Within SevenNet-l3i5 (machine-learned potential), the gold scandium fluoride AuScF₄ (space group R-3m) is found to have a min. optical phonon freq. at Γ (imag. as negative) of 53.48 cm-1.